DFT results

gaseous TiCl3(NEtMe)⁻, doublet, anion of: trichloro(ethylmethylamido)titanium / ωB97X-D3(BJ) / center–ligand internuclear distance R(Ti–Cl) 2.320 angstrom / Ti–N separation 1.897 angstrom / minimum Cl-Ti-Cl angle 109 ° / maximum Cl-Ti-Cl angle 115 ° / smallest ∠(Cl–Ti–N) 105 ° / largest Cl–Ti–N bond angle 111 °
gaseous TiCl(OH)2⁻, triplet, anion of: chlorodihydroxotitanium / ωB97X-D3(BJ) (remark: a ground state's spin is unsure) / Ti–Cl separation 2.410 angstrom / minimum Ti–O distance between central atom and ligand 1.902 angstrom / maximum centre-to-ligand Ti–O distance 1.922 angstrom / smallest ∠(Cl–Ti–O) 112 ° / largest Cl–Ti–O bond angle 120 ° / angle O-Ti-O 128 °
gas-phase abstraction TiCpCl3 + H → TiCpCl2 + HCl / ωB97X-D3(BJ) / bond length r(Ti–Cl) (reactant 1, reacting bond) 2.21 angstrom / Mayer bond order of the first reactant's reacting titanium–chlorine bond 1.14 / net charge on the Ti atom in reactant 1 by Hirshfeld partitioning 0.35 e
gas-phase abstraction TiCpCl3 + SiH3 → TiCpCl2 + SiH3Cl / ωB97X-D3(BJ) / bond length r(Ti–Cl) (reactant 1, reacting bond) 2.21 angstrom / Mayer bond order of the first reactant's reacting titanium–chlorine bond 1.14 / net charge on the Ti atom in reactant 1 by Hirshfeld partitioning 0.35 e
gaseous TiCl2(OH)⁺, singlet, cation of: dichloro(hydroxo)titanium / ωB97X-D3(BJ) / center–ligand internuclear distance R(Ti–Cl) 2.110 angstrom / Ti–O separation 1.698 angstrom / angle Cl-Ti-Cl 113 ° / angle subtended at Ti by Cl and O 113 °
abstraction Ti(CH3)Cl3(g) + H(g) → Ti(CH3)Cl2(g) + HCl(g) / ωB97X-D3(BJ) / bond length r(Ti–Cl) (reactant 1, reacting bond) 2.17 angstrom / Mayer bond order of the first reactant's reacting titanium–chlorine bond 1.15 / net charge on the Ti atom in reactant 1 by Hirshfeld partitioning 0.45 e
gas-phase insertion Ti(N(CH3)2)2Cl2 + SiH2 → Ti(N(CH3)2)2(SiH2Cl)Cl / ωB97X-D3(BJ) / bond length r(Ti–Cl) (reactant 1, reacting bond) 2.23 angstrom / Mayer bond order of the first reactant's reacting titanium–chlorine bond 1.03 / net charge on the Ti atom in reactant 1 by Hirshfeld partitioning 0.45 e
gaseous TiCl3(NHtBu)⁺, doublet, cation of: (tert-butylamido)trichlorotitanium / ωB97X-D3(BJ) (remark: the ion is at best metastable) / center–ligand internuclear distance R(Ti–Cl) 2.123 angstrom / Ti–N separation 2.046 angstrom / minimum Cl-Ti-Cl angle 112 ° / maximum Cl-Ti-Cl angle 114 ° / smallest ∠(Cl–Ti–N) 103 ° / largest Cl–Ti–N bond angle 108 °